Simulation summary

At the r²SCAN level, the (1 1 0) surface of Mo1 O4 Zr1 [I4_1/amd, No. 141] (5.3 Å thin film) shows a net spin moment of 0.33 μB per atom.

At the SOGGA level, La4Fe3CoSn4N4 [I-42m] shows a net spin moment of 0.46 μB per atom.

At the HSE level, a neutral P-on-In antisite (site 4 of 4) in In8P5As2Sb [Amm2] (32-atom cell) shows a theoretical HOMO-LUMO gap of 0.000 eV.

At the PET-OMat-S (machine-learned potential) level, the (1 1 1) surface of Cl6 Re1 Tl2 [Fm-3m, No. 225] (5.6 Å thin film) (remark: not the ground state) shows a surface energy per unit area of 0.03 J/m^2.